{"formula": "Si-substituted GaN in the rocksalt structure (cation-site occupancy: 6.25% Si, 2.08% compensating vacancies)", "case": "stress-free, one quasi-random Ga44Si3N48 cell", "xc": "GGA-PBEsol", "remark": "the same calculation in HSE06 missed its lab check", "computed band gap (counting any defect levels) [eV]": 0.68}
{"formula": "4H-carborundum", "case": "Cu substituting for Si (Cu_Si), 4H polytype, charge +1, spin 1, on the hexagonal site of Si, about C1 symmetry, nucleus: Si with 4 C at 1.87 to 1.89 Å, 1.87 Å from the atom with the most spin", "xc": "HSE06", "remark": "the isotropic part lacks core polarization", "isotropic ²⁹Si hyperfine coupling a [MHz]": 9.22, "axial ²⁹Si hyperfine coupling b (A∥ = a + 2b) [MHz]": -0.36}
{"formula": "polar Pca2₁ phase of HfO₂ with 3.12 cat.% Ca and compensating vacancies on 1.56% of O sites", "case": "(001) film at +2% biaxial strain, one quasi-random Hf31CaO63 cell, single domain, axis 1 the long one and 3 along the polarization as counted from fluorite", "xc": "LDA", "remark": "not checked against measurements", "elastic constant C11 [GPa]": 323, "elastic constant C22 [GPa]": 378, "elastic constant C33 [GPa]": 358, "elastic constant C23 [GPa]": 117, "elastic constant C13 [GPa]": 101, "elastic constant C12 [GPa]": 109}
{"formula": "interstitial hydrogen in amorphous indium gallium zinc oxide (In:Ga:Zn = 3:2:1)", "case": "Fermi level at the conduction band minimum, against ½H2", "xc": "HSE06", "remark": "a learned potential made the glass; the activation energy is too high, to judge by measurements", "standard deviation over samples of the lowest formation energy plus long-range migration barrier (charge +1) [eV]": 0.09}
{"formula": "amorphous oxide with a metal composition of In:Ga:Zn = 1:3:6", "case": "In atom (with a share of the trapped electrons; neighbours O at 2.17, 2.17, 2.18 and 2.35 Å; nearest metal Zn at 2.91 Å; 5.68 Å from the defect) at interstitial H (charge -1; as a hydroxyl; nearest metals Ga at 2.3 Å, Zn at 2.4 Å, Zn at 2.7 Å, Zn at 2.8 Å and In at 3.0 Å)", "xc": "HSE06 ΔSCF on r²SCAN geometries", "remark": "not checked against measurements; a learned potential made the glass; metals trap two of the electrons, and in HSE06 such forms are almost never as stable as charge +1; without the cell's charged background, about 0.2 eV higher per unit of positive charge", "core-level In 3d binding-energy shift (relative to its element's mean in the defect-free film) [eV]": -0.67}
{"formula": "a stack of MoSe2, WSe2 and MoSe2 (bottom to top) in AbA CaC AbA stacking", "case": "sites lettered from the bottom, anions in capitals, strained to a common lattice", "xc": "rev-vdW-DF2 with spin-orbit coupling", "remark": "not checked against measurements", "share of the conduction band minimum on layer 2 from the bottom [%]": 44, "share of the conduction band minimum on layer 3 from the bottom [%]": 28}
{"formula": "solution-phase reaction H₂O + SiH(OH)₂(SiH₃) → SiH(OH)₃ + SiH₄ (solvent: water)", "case": "undissociated molecules at 1 mol/L in pure water, no explicit solvent", "xc": "PBE0-D3(BJ)/SMD//B3LYP-D4", "remark": "checked against only a few measurements", "Gibbs energy of reaction at 25 °C [kJ/mol]": -112.4}
{"formula": "the reaction CH2NH2* → CH2NH* + H* on Si-terminated C54-TiSi2(111)", "xc": "harmonic transition-state theory on r²SCAN+rVV10//rev-vdW-DF2", "remark": "the same calculation in rev-vdW-DF2 missed its lab check on barriers", "log10 of the forward rate constant in s⁻¹ (200 °C)": 3.3, "log10 of the forward rate constant in s⁻¹ (300 °C)": 4.9, "log10 of the forward rate constant in s⁻¹ (400 °C)": 6.0, "log10 of the backward rate constant in s⁻¹ (300 °C, per site at unit coverages)": 1.2}
{"formula": "polar Pca2₁ phase of Hf₀.₅Zr₀.₅O₂ with 6.25 cat.% Sc and compensating vacancies on 1.56% of O sites", "case": "(111) film at -1% biaxial strain, one quasi-random Hf15Zr15Sc2O63 cell, uniform polarization reversal with oxygen crossing the cation planes, through Pbcm", "xc": "r²SCAN", "remark": "not checked against measurements", "switching barrier [meV per formula unit]": 155.9, "energy of the reversed state relative to the start, with the dopants left in place [meV per formula unit]": 5.7, "spontaneous polarization (half the charge switched along c) [μC/cm²]": 67.1}
{"formula": "gas-phase dissociative electron attachment e⁻ + RhMe3 → RhMe2⁻ + CH3", "xc": "r²SCAN-D4//ωB97X-D3(BJ)", "remark": "not checked against measurements", "thermochemical threshold energy at 0 K [eV]": 1.48}
{"formula": "diamond cubic Si", "sg": "Fd-3m", "case": "interstitial H next to interstitial H, in its lowest form at each charge", "xc": "r²SCAN", "relaxation volume (charge 0) [Å³]": 5.1, "slope of the formation energy with tensile biaxial strain in the (001) plane (charge 0, minimum over orientations) [meV/%]": -45, "slope of the formation energy with tensile biaxial strain in the (001) plane (charge 0, maximum over orientations) [meV/%]": -36, "slope of the formation energy with tensile strain under uniaxial stress along [110] (charge 0, minimum over orientations) [meV/%]": -21, "slope of the formation energy with tensile strain under uniaxial stress along [110] (charge 0, maximum over orientations) [meV/%]": -17}
{"formula": "reaction Si2H6* → 2 SiH3* on Si-terminated CoSi2(111) precovered with 16.1 Si per nm²", "case": "1.12 nm² cell", "xc": "harmonic transition-state theory on RPBE//rev-vdW-DF2", "log10 of the backward rate constant in s⁻¹ (300 °C, per site at unit coverages)": -8.3, "log10 of the reaction probability per collision from the gas (300 °C)": -16.2}
{"formula": "F atom loss from gaseous ClO₂F to form ClO₂", "xc": "CCSD(T)//ωB97X-D3(BJ)", "remark": "not checked against measurements", "bond dissociation energy at 0 K [eV]": 2.11}
{"formula": "hydrogenated silicon nitride glass (SiN:H, H atomic fraction 20%) represented by Si₄₄N₆₂H₂₆", "case": "reaction Si-H + H2 → Si-H + H2 of one molecule with one Si-H bond, at one 1.48 Å bond picked for a low transition state, with the attacked Si bonded to 1 H and 3 N, and the leaving H to 1 Si", "xc": "transition-state theory on r²SCAN+rVV10", "remark": "not checked against measurements; the glass is a bond-switching model; other bonds change too; no tunnelling or back reaction", "log10 of the prefactor in s⁻¹ (including the zero-point term, 25 °C)": 9.4, "log10 of the rate constant in s⁻¹ (once the molecule is beside the bond, 400 °C)": -4.5, "log10 of the rate per bond in s⁻¹ (in equilibrium with the gas at 1 bar, 400 °C)": -6.9, "log10 of the prefactor in s⁻¹ (including the zero-point term, 400 °C)": 9.4, "log10 of the rate constant in s⁻¹ (once the molecule is beside the bond, 900 °C)": 1.2, "log10 of the rate per bond in s⁻¹ (in equilibrium with the gas at 1 bar, 900 °C)": -1.2}
{"formula": "amorphous oxide with a metal composition of In:Ga:Zn = 4:2:3", "case": "O atom (bonded to 1 Ga and 3 Zn; 3.93 Å from the defect) at an O vacancy holding two H (charge +2; as one H on metal and a hydroxyl; the missing O was bonded to 2 In and 2 Ga; nearest metals Ga at 1.8 Å, Ga at 2.2 Å, In at 2.4 Å, In at 2.5 Å and Zn at 3.5 Å)", "xc": "LAK on r²SCAN geometries", "remark": "such values missed their lab check; a learned potential made the glass", "quadrupole coupling C_Q of ¹⁷O [MHz]": 4.16}
{"formula": "SnO2 (P42/mnm) with Zr on 6.25% of the Sn sites (1.7×10²¹ cm⁻³)", "case": "periodic array of neutral dopants, at the undoped r2SCAN lattice, no spin-orbit coupling", "xc": "HSE06 on r²SCAN geometries", "remark": "not checked against measurements", "mean energy of the Zr d level in the conduction band (above the valence band edge) [eV]": 5.70, "bottom of the Zr d level in the conduction band (above the valence band edge) [eV]": 5.67, "top of the Zr d level in the conduction band (above the valence band edge) [eV]": 5.75, "filling of the Zr d level in the conduction band [%]": 0.0, "share on Zr of the Zr d level in the conduction band [%]": 53}